Compound	Symmetry	Case	Method	Remark	Result
HfZr3N4	Pm-3m	(110) surface, ending in half a plane of Zr2N2 over HfZrN2	r2SCAN meta-GGA	-	Δz of surface Zr (positive away from the slab center) -0.22 Å; Δz of surface N (positive away from the slab center) -0.11 Å
rhombohedral Al9Ni3La	R32	(10-11) face, top layer a half-occupied layer of Al, then Al and Ni	r2SCAN meta-GGA	-	WF 3.97 eV
monoclinic Cu3AgF9	P21/m	(001) face, top layer 2 F, then Ag	r2SCAN meta-GGA	-	E_surf 0.62 J m⁻²
cubic Rh3TmC	Pm-3m	(111) face, top layer TmRh3, then C and, on the other side, top layer C, then TmRh3	r2SCAN meta-GGA	-	mean specific surface energy 2.05 J m⁻²; mean tensile surface stress τ (in-plane average) 2.2 N/m
Mo0.881Cr0.119Si2	P6222	random solid solution	r2SCAN meta-GGA	-	mean atomic volume 13.1 Å³ per atom
tetragonal BeCu2SiSe4	I-42m	Li incorporated on the Be sublattice (LiBe)	HSE06 hybrid DFT	-	transition level ε(−/0) measured from the VBM 0.08 eV; transition level ε(−/0) measured down from the CBM 1.62 eV
PuIn3	Pm-3m	(110) surface, ending in 2 In over PuIn	r2SCAN meta-GGA	-	WF 4.03 eV
tetragonal ordered Cd0.5Zn0.5Te	P-4m2	Te-on-Zn antisite (TeZn)	r²SCAN+rVV10 with HSE06 band edges	further charges may be stable	transition level ε(+/2+) measured from the VBM 0.05 eV; transition level ε(+/2+) measured down from the CBM 1.77 eV; transition level ε(0/+) measured from the VBM 0.42 eV; transition level ε(0/+) measured down from the CBM 1.40 eV; transition level ε(2−/0) measured from the VBM 1.22 eV; transition level ε(2−/0) measured down from the CBM 0.59 eV